a shorted MIM structure of (001)-oriented P4mm BaTiO3 with (110)-oriented, oxygen-terminated RuO2 plates (11 cation planes thick, ending in TiO2, rutile RuO2 strained to fit the film, abrupt single-domain model, at the interface that the polarization points toward) was studied in r2SCAN+rVV10 (remark: not checked against measurements), where its Ti(film)–Ru(electrode) contacts per unit interface area equals 15.3 per nm², its closest Ti(film)···Ru(electrode) contact equals 2.99 Å and its average Ti(film)–Ru(electrode) contact distance equals 3.31 Å.